## CH₂C(O)CHCCCH/Rh(100) adsorption system
rev-vdW-DF2 results
shortest adsorbate-to-substrate C–Rh bond distance: 2.01 Å
shortest adsorbate-to-substrate O–Rh bond distance: 2.02 Å
r_max(C–C), adsorbate-internal bonds: 1.48 Å
intra-adsorbate C–O bond length: 1.32 Å

## gas-phase dissociative electron attachment e⁻ + BMe2(dmae) → BMe2⁻ + dmae, dmae: 2-dimethylaminoethoxo
ωB97M-V//ωB97X-D3(BJ) results
remark: not checked against measurements
thermochemical threshold at 0 K: 5.92 eV

## monoclinic hafnium(IV) oxide, Ba_Hf-Ti_Hf pair, charge -3, spin 1/2, about C1 symmetry, nucleus: Hf with 7 O at 2.03 to 2.26 Å, 3.34 Å from the atom with the most spin
HSE06 results
remark: hardly checked against measurements for such a metal; the isotropic part lacks core polarization
¹⁷⁷Hf A-tensor eigenvalue of smallest magnitude: 6.98 MHz
intermediate-magnitude principal value of the ¹⁷⁷Hf hyperfine tensor: 7.52 MHz
largest-magnitude principal value of the ¹⁷⁷Hf hyperfine tensor: 8.16 MHz

## adsorbed H₂ on Mo(321) with preadsorbed Br at 7.2 atoms/nm², supercell area of 1.11 nm²
rev-vdW-DF2 results
Bader charge on the adsorbate (net): -0.10 e
change in surface work function after adsorption: -0.01 eV
wavenumber of the stiffest harmonic adsorbate mode: 2894 1/cm

## gas-phase ligand exchange Mo((CH3)3CN)2Cl2 + SiH3N(CH3)2 → Mo((CH3)3CN)2(N(CH3)2)Cl + SiH3Cl
ωB97X-D3(BJ) results
activation entropy at 298 K and 1 bar relative to the separated reactants on the singlet surface: -197.6 J/(mol K)
ZPE contribution to ΔH‡ relative to the separated reactants on the singlet surface: 3.3 kJ mol⁻¹

## magnesium-doped monoclinic Hf₀.₅Zr₀.₅O₂, S.G. P21/c, 3.12% cation-site doping, O-site vacancies 1.56% compensating and 1.56% uncompensated, fully relaxed, single Zr₁₆Hf₁₅MgO₆₂ SQS
HSE06 results
remark: not checked against measurements
calculated Eg (counting any defect levels): 2.67 eV

## aluminium nitride (AlN), Pd_Al defect, charge -3, atom: N with 3 Al at 1.79 to 1.80 Å and 1 Pd at 2.19 Å, 2.2 Å from the defect
HSE06 ΔSCF on r2SCAN geometries results
remark: such values missed their lab check
ΔBE(N 1s) vs. defect-free bulk: -2.64 eV

## bare, unpassivated (110) In₀.₅Ga₀.₅As, Si atom (in Cl3Si; bonded to 3 Cl, and to As of the surface) of reacted SiCl4 (split into Cl3Si (on As) and Cl (on Ga)), coverage 0.69 × 10¹⁴ cm⁻²
PBEsol ΔSCF on r2SCAN+rVV10 geometries results
remark: not checked against measurements; the alloy is an ordered stand-in; other products may be lower
EB(Si 2p3/2) − EB(Si 2p3/2 of Si bonded to 4 Cl in gas-phase SiCl₄): -2.56 eV

## reaction Ru(Me-amd)2(CO)2* → Ru(Me-amd)2(CO)* + CO* on Ru(0001) precovered with 4.4 C2H5 per nm², 1.59 nm² cell, Me-amd: N,N'-dimethylacetamidinate
rev-vdW-DF2 results
remark: this method missed its lab check on clean surfaces' barriers; the barrier may be too high, as the path starts above the reactants' lowest state; the layer rearranges into a higher form than its reference, and a lower one may exist; the search may have missed a lower arrangement of the layer
TS energy vs. gas-phase reactant: -1.29 eV

## molybdenum monophosphide (MoP) [P6̄m2, #187], solute Nb atoms, chemical-potential range limited by precipitation of the pure elements or by vacancies forming spontaneously, without other compounds as competing phases
r²SCAN results
remark: not checked against measurements
equilibrium activation energy for diffusion by the interstitial mechanism, relative to its most stable site (Mo-rich limit): 8.70 eV
equilibrium activation energy for diffusion by the interstitial mechanism, relative to its most stable site (P-rich limit): 10.12 eV

## zinc-blende InP [F-43m], O on P's site next to Si on In's site, charge 0, Cs symmetry, local vibrational mode: the highest of 8, mainly a stretch of Si-O
r²SCAN results
proportion of the vibrational mode's kinetic energy localised on the oxygen of the defect: 0.63
proportion of the vibrational mode's kinetic energy localised on the silicon of the defect: 0.37
angular deviation from ⟨111⟩ of the motion of the oxygen atom in the defect: 15 °

## bare Co(0001), ordered monolayer of the carboxylic acid C11H5F17O2 (R-COOH → RCOO* + ½ H2, R = 1H,1H,2H,2H-perfluorodecyl), 3.81 molecules per nm², 2 per cell
rev-vdW-DF2 results
remark: not checked against measurements
monolayer formation energy per molecule from the uncoated substrate and the vapor (negative values favorable): -1.64 eV
reaction energy per unit area relative to the uncoated surface and gas-phase molecules (negative = favorable): -6.2 eV/nm²
bare-substrate work function: 5.23 eV